Computed values

According to optB88-vdW//rev-vdW-DF2, the loss of one H atom from adsorbed CH₄ to the Mo(111) surface, leaving CH₃* and H* (remark: not checked against measurements) has a reaction energy (each species adsorbed separately) of -0.31 eV.
According to HSE06 on r²SCAN+rVV10 geometries, Pbca-phase HfO₂:Y (Y on 6.25% of cation sites) with compensating vacancies on 1.56% and further uncompensated vacancies on 1.56% of O sites (zero stress, one Hf₃₀Y₂O₆₂ special quasirandom structure (SQS)) (remark: not checked against measurements) has a highest filled level relative to the polar Pca21 phase's (aligned at the anions) of 0.40 eV and a lowest empty level relative to the polar Pca21 phase's (aligned at the anions) of 0.46 eV.
According to LC-ωPBE-D3(BJ)/SMD//B3LYP-D4, Ge-Si bond oxidation by HO₂⁻(aq) (Ge(OSiH₃)(SiH₃)₂-SiH₃ cluster, model for SiGe under native oxide) (3 more waters included explicitly, 1 mol dm⁻³ etchant, oxidation proceeds stepwise) (remark: this method missed its lab check; the change with temperature is unreliable; ωB97M-V's barriers for Ge and SiGe are far above those from measured etch rates) has a log10 of the Eyring rate per bond in s⁻¹ (80 °C, 1 mol/L of etchant) of 3.5.
According to ωB97M-V//ωB97X-D3(BJ), the gas-phase dissociation GeCl2(SMe2)⁺ → GeCl2⁺ + Me2S (remark: not checked against measurements) has a dissociation energy at 0 K of 2.51 eV.